Computed values

At the DFT (LDA) level, ordered Cd0.6Zn0.4S0.2Te0.8 (Cm) shows a hole mass (harmonic mean over directions) of 0.137 m_e. At the optB88-vdW level, the mercury gallium lead bromide HgGa2PbBr4 (C2/m) shows a hole mass (harmonic mean over directions) of 0.567 m_e. According to DFT-r2SCAN, the lead tin telluride Pb4SnTe5 (C2/m) (remark: doubtful) has a hole mass (harmonic mean over directions) of 0.114 m_e. At the r²SCAN+D3(BJ)+SOC level, BeGe2N4Zn (I-4) shows a hole mass (harmonic mean over directions) of 0.529 m_e. According to DFT-r2SCAN, the sodium indium bismuth chloride Na2InBiCl6 (R3) has a hole mass (harmonic mean over directions) of 1.730 m_e. According to DFT-PBEsol, the magnesium vanadium oxide Mg3VO4 (P2/c) (remark: doubtful) has a hole mass (harmonic mean over directions) of 3.305 m_e. At the DFT-r2SCAN level, Mg2HfZrN4 (P2/m) shows a hole mass (harmonic mean over directions) of 0.482 m_e. At the DFT-HSE06 level, AgAsO3 (C2/m) (remark: doubtful) shows a hole mass (harmonic mean over directions) of 1.071 m_e. At the DFT-r2SCAN level, Hg2LiSSe3Tl (Cm) shows a hole mass (harmonic mean over directions) of 0.200 m_e, a highest zone-centre vibration of the computed cell of 365.7 cm⁻¹ and an energy of mixing from LiHg2TlS4 and LiHg2TlSe4 in the I-42m structure of 1.200 meV/atom. According to TM, MgZrIrIn intermetallic (F-43m) has a hole mass (harmonic mean over directions) of 0.578 m_e. At the vdW-DF3-opt1 level, the lithium lanthanum silver iodide Li2LaAgI6 (P-3m1) (remark: doubtful) shows a hole mass (harmonic mean over directions) of 2.046 m_e. According to TASK, the magnesium platinum oxide MgPtO3 (R3c) has a hole mass (harmonic mean over directions) of 1.656 m_e. At the LDA (VWN) level, ClNa2ORb (P4/mbm) (remark: doubtful) shows a hole mass (harmonic mean over directions) of 1.313 m_e. At the GLLB-SC level, SSe2Sr3 (Immm) shows a hole mass (harmonic mean over directions) of 0.584 m_e. According to rVV10, O8PtSSe (Cm) (remark: doubtful: two programs disagree under rVV10) has a hole mass (harmonic mean over directions) of 4.046 m_e. At the DFT-r2SCAN level, Lu3Si2N3O4 (I-4m2) shows a hole mass (harmonic mean over directions) of 1.055 m_e. According to WC, K4CdBi2 intermetallic (R-3m) has a hole mass (harmonic mean over directions) of 1.214 m_e. At the DFT-r2SCAN level, Al5N3O3 (Pmm2) (remark: doubtful) shows a hole mass (harmonic mean over directions) of 2.493 m_e. According to r²SCAN+rVV10, LiHfPtTl (F-43m) has a hole mass (harmonic mean over directions) of 0.457 m_e. According to DFT-HSE06, Li2GaF5 (P4/mmm) (remark: doubtful) has a hole mass (harmonic mean over directions) of 2.842 m_e. According to DFT-r2SCAN, the yttrium silver sulfide YAgS2 (P-421m) has a hole mass (harmonic mean over directions) of 0.675 m_e. According to DFT-PBEsol, Zn4AsPN6 (Cm) has a hole mass (harmonic mean over directions) of 0.855 m_e, a shear modulus (Hill average) of 91.27 GPa, a Young's modulus (Hill average) of 233.8 GPa, a highest zone-centre vibration of the computed cell of 935.5 cm⁻¹, an energy of mixing from Zn2PN3 and Zn2AsN3 in the Cmc21 structure of 3.635 meV/atom and a Poisson's ratio (Hill average) of 0.281. According to DFT-r2SCAN, the strontium yttrium silver selenide Sr2YAgSe4 (P2/m) has a hole mass (harmonic mean over directions) of 0.536 m_e and a highest zone-centre vibration of the computed cell of 194.6 cm⁻¹. At the mBEEF level, the lead magnesium sulfide Pb2MgS3 (P-3m1) shows a hole mass (harmonic mean over directions) of 0.258 m_e.